DFT results

revTPSS predicts that BaSrCa2I8 [Immm] (remark: doubtful: it includes the strain energy of another functional's geometry) has a ΔH_mix relative to SrCaI4 (Cmmm) and BaCaI4 (Cmmm) of 1.371 meV/atom.